With r²SCAN, we obtain for CaCo2P2 (I4/mmm) a formation energy per atom of -0.86 eV per atom.

Calculations on CaAg<sub>4</sub>Zn<sub>2</sub> (I4/mmm) with r²SCAN yield an unscreened plasma energy ħω_pl of 6.1 eV, a Fermi-surface rms of the electron group velocity of 0.83 ×10⁶ m/s, a DOS at E<sub>F</sub> summed over both spin channels of 0.37 per eV per atom, an electron-phonon interaction constant λ<sub>el</sub>-ph of 0.39, a λ<sub>tr</sub> of 0.38 and a phonon energy at 50% of the integrated transport EPC strength λ<sub>tr</sub> of 11 meV.

Calculations on CoSb2O6 (P42/mnm) (at 300 K) with r²SCAN+U yield a lattice thermal conductivity (k<sub>L</sub>) of 27 W/mK, a phonon thermal conductivity of the isotopically pure crystal of 28 W/mK, a κ<sub>lat</sub> (grain size 100 nm) of 14 W/mK, a phononic thermal diffusivity of 10 mm²/s, a ρc_v of 2.68 MJ/(m³ K) and a heat-capacity-weighted relative anharmonic linewidth (% of phonon frequency) of 0.84.

With r²SCAN+U, we obtain for KNiP<sub>3</sub>O<sub>9</sub> (R3) a constant-volume specific heat (Cv, 298 K) of 0.674 J/g·K.

Calculations on hole carriers in Cd<sub>3</sub>TeO<sub>6</sub> (R-3) with HSE06 + SOC yield a Seebeck coefficient at room temperature and a carrier concentration of 1e+18 cm⁻³ of 756 μV/K, a Seebeck coefficient at room temperature and a carrier concentration of 1e+19 cm⁻³ of 557 μV/K, a Seebeck coefficient at room temperature and a carrier concentration of 1e+20 cm⁻³ of 359 μV/K and a Seebeck coefficient at room temperature and a carrier concentration of 1e+21 cm⁻³ of 163 μV/K.

Calculations on hole carriers in high-pressure orthorhombic FeP<sub>4</sub> with r²SCAN + SOC (remark: The undoped crystal's own electrons and holes change the coefficient by 10 μV/K or more up to 10¹⁸ per cm³ at 900 K, and the second set's often at heavier doping and lower temperature too. Those values hang on the gap, and on giving electrons and holes the same relaxation time. r2SCAN usually makes a gap too narrow. HSE06 gives these bands a gap of 1.81 eV) yield a Seebeck coefficient at 900 K and a carrier concentration of 1e+18 cm⁻³ of 493 μV/K, a Seebeck coefficient at 900 K and a carrier concentration of 1e+19 cm⁻³ of 535 μV/K, a Seebeck coefficient at 900 K and a carrier concentration of 1e+20 cm⁻³ of 342 μV/K and a Seebeck coefficient at 900 K and a carrier concentration of 1e+21 cm⁻³ of 161 μV/K.

Calculations on SrPdWO6 (P312) with r²SCAN (remark: signs depend on the cell's orientation) yield a piezoelectric coefficient e14 of -0.18 C m⁻² and a piezoelectric coefficient e22 of -0.23 C m⁻².

With r²SCAN+rVV10, we obtain for KSb<sub>2</sub> (C2/m) (at T = 300 K) a phononic part of the thermal conductivity for heat flow along the crystallographic a axis of 0.78 W/mK, a lattice thermal conductivity κ<sub>l</sub> in the b direction of 1.8 W/mK and a κ<sub>L</sub>,c of 0.73 W/mK.

Calculations on CB electrons in GeSiO<sub>4</sub> (I-4) with r²SCAN + SOC yield a Seebeck coefficient at 900 K and a carrier concentration of 1e+18 cm⁻³ of -557 μV/K, a Seebeck coefficient at 900 K and a carrier concentration of 1e+19 cm⁻³ of -360 μV/K and a Seebeck coefficient at 900 K and a carrier concentration of 1e+20 cm⁻³ of -175 μV/K.

With r²SCAN+U, we obtain for BaInCrF<sub>6</sub> (P3m1) a vib. free energy (50 K) of 42 meV/atom, a vib. free energy (100 K) of 38 meV/atom, a vib. free energy (200 K) of 20 meV/atom, a vib. free energy (298 K) of -7 meV/atom, a vib. free energy (600 K) of -132 meV/atom and a vib. free energy (1000 K) of -355 meV/atom.

Calculations on RbNa<sub>2</sub>SmI<sub>6</sub> (R3) with r²SCAN yield a temperature derivative of the conduction band minimum energy at room temperature without thermal expansion of -0.58 meV/K, a fixed-lattice zero-point renormalisation of the conduction band edge of -142 meV and a conduction band edge shift at room temperature (fixed lattice) of -273 meV.

With r²SCAN, we obtain for HfTiO<sub>4</sub> (P2<sub>1</sub>2<sub>1</sub>2) an E<sub>coh</sub> with spin-orbit coupling of 7.19 eV per atom.

With PBEsol + SOC, we obtain for SrBi3 (Pm-3m) a high-energy cut-off of the phonon spectrum of 14 meV.

Calculations on YAgF<sub>4</sub> (P4/mmm) with r²SCAN yield a calculated E<sub>g</sub> of 3.18 eV.

Calculations on CaRuF<sub>6</sub> (R-3) with HSE06 yield an electronic contribution to the dielectric constant of 2.28, an optical index n of 1.51, a n<sub>max</sub> − n<sub>min</sub> of 0.020, a normal-incidence reflectance below the band gap of 0.041 and an optical polarizability of 8.54 Å³ per formula unit.

Calculations on Na2NiO2 (Cmc21) (at 300 K) with r²SCAN+U yield a frequency below which phonons contribute 50% of κ<sub>L</sub> of 117 cm^-1 and a frequency below which phonons contribute 90% of κ<sub>L</sub> of 263 cm^-1.